At the TASK on r2SCAN geometries level, Cd-doped 3C-SiC (F-43m) with 3.12% of the C sites substituted (1.5×10²¹ cm⁻³) (neutral dopants arranged periodically, fixed undoped r2SCAN cell, without spin-orbit interaction) (remark: not checked against measurements; its carriers are neither clearly free nor bound) shows a total spin moment per impurity of 2.25 μ_B, a local magnetic moment of Cd of 0.49 μ_B and a spin moment on the atoms adjacent to Cd of 0.51 μ_B.